a 4-layer stack of WSe2 in AbA BcB CaC AbA stacking, sites lettered from the bottom, anions in capitals, in an applied vertical field D/ε0, positive upward, atoms held fixed, steps are vacuum above minus below, without the applied field's own drop; HSE06 on r2SCAN+rVV10 geometries (remark: not checked against measurements); Δφ (D/ε0 = -2 V/nm): -4539.5 mV; Δφ (D/ε0 = 0 V/nm): -135.1 mV; Δφ (D/ε0 = 2 V/nm): 4269.0 mV
2L SnS₂ with antiparallel AbC-AcB stacking order, registry given bottom first, anions in caps, applied Ez = D/ε0 with z pointing up, frozen ions, vacuum potential offset is upper side minus lower side, applied ramp subtracted; LDA (remark: not checked against measurements); Δφ (D/ε0 = -2 V/nm): -1927.7 mV; Δφ (D/ε0 = -1 V/nm): -950.6 mV; Δφ (D/ε0 = -0.4 V/nm): -364.5 mV; Δφ (D/ε0 = 0 V/nm): 26.3 mV; Δφ (D/ε0 = 0.4 V/nm): 417.2 mV; Δφ (D/ε0 = 1 V/nm): 1003.3 mV
a 4-layer stack of H-MoTe2 in AbA BcB AbA BcB stacking, sites lettered from the bottom, anions in capitals, in an applied vertical field D/ε0, positive upward, atoms held fixed, steps are vacuum above minus below, without the applied field's own drop; rev-vdW-DF2 (remark: not checked against measurements); Δφ (D/ε0 = -2 V/nm): -5177.7 mV; Δφ (D/ε0 = -1 V/nm): -2617.6 mV; Δφ (D/ε0 = -0.4 V/nm): -1082.0 mV; Δφ (D/ε0 = 0 V/nm): -58.2 mV; Δφ (D/ε0 = 0.4 V/nm): 965.9 mV; Δφ (D/ε0 = 1 V/nm): 2501.6 mV
MoSi₂N₄/MoSi₂N₄ bilayer at 0° twist in AbBcBbA BcCaCcB registry, registry given bottom first, anions in caps, applied Ez = D/ε0 with z pointing up, frozen ions, vacuum potential offset is upper side minus lower side, applied ramp subtracted; r2SCAN+rVV10 (remark: not checked against measurements); Δφ (D/ε0 = -2 V/nm): -2948.2 mV; Δφ (D/ε0 = -1 V/nm): -1409.3 mV; Δφ (D/ε0 = -0.4 V/nm): -485.9 mV; Δφ (D/ε0 = 0 V/nm): 129.7 mV; Δφ (D/ε0 = 0.4 V/nm): 745.3 mV; Δφ (D/ε0 = 1 V/nm): 1668.8 mV
3-layer WS₂ with AbA BcB CaC stacking, registry given bottom first, anions in caps, applied Ez = D/ε0 with z pointing up, frozen ions, vacuum potential offset is upper side minus lower side, applied ramp subtracted; rev-vdW-DF2 (remark: not checked against measurements); Δφ (D/ε0 = -2 V/nm): -3240.8 mV; Δφ (D/ε0 = -1 V/nm): -1681.3 mV; Δφ (D/ε0 = -0.4 V/nm): -745.9 mV; Δφ (D/ε0 = 0 V/nm): -122.2 mV; Δφ (D/ε0 = 0.4 V/nm): 501.5 mV; Δφ (D/ε0 = 1 V/nm): 1436.8 mV
4-layer stack of BN in Ab Bc Ca Ab stacking, registry given bottom first, anions in caps, applied Ez = D/ε0 with z pointing up, frozen ions, vacuum potential offset is upper side minus lower side, applied ramp subtracted; r2SCAN+rVV10 (remark: not checked against measurements); Δφ (D/ε0 = -2 V/nm): -1280.4 mV; Δφ (D/ε0 = -1 V/nm): -459.2 mV; Δφ (D/ε0 = -0.4 V/nm): 33.7 mV; Δφ (D/ε0 = 0 V/nm): 362.4 mV; Δφ (D/ε0 = 0.4 V/nm): 691.3 mV; Δφ (D/ε0 = 1 V/nm): 1184.7 mV
a 3-layer stack of MoSe2 in AbA BcB AbA stacking, sites lettered from the bottom, anions in capitals, in an applied vertical field D/ε0, positive upward, atoms held fixed, steps are vacuum above minus below, without the applied field's own drop; rev-vdW-DF2 (remark: not checked against measurements); Δφ (D/ε0 = -2 V/nm): -3411.6 mV; Δφ (D/ε0 = -1 V/nm): -1709.7 mV; Δφ (D/ε0 = -0.4 V/nm): -683.9 mV; Δφ (D/ε0 = 0 V/nm): 0.0 mV; Δφ (D/ε0 = 0.4 V/nm): 683.9 mV; Δφ (D/ε0 = 1 V/nm): 1709.7 mV
polar AbA BcB configuration of parallel bilayer MoS₂, registry given bottom first, anions in caps, applied Ez = D/ε0 with z pointing up, frozen ions, vacuum potential offset is upper side minus lower side, applied ramp subtracted; rev-vdW-DF2 (remark: not checked against measurements); Δφ (D/ε0 = -2 V/nm): -2148.8 mV; Δφ (D/ε0 = -1 V/nm): -1105.6 mV; Δφ (D/ε0 = -0.4 V/nm): -480.1 mV; Δφ (D/ε0 = 0 V/nm): -62.8 mV; Δφ (D/ε0 = 0.4 V/nm): 354.3 mV; Δφ (D/ε0 = 1 V/nm): 979.9 mV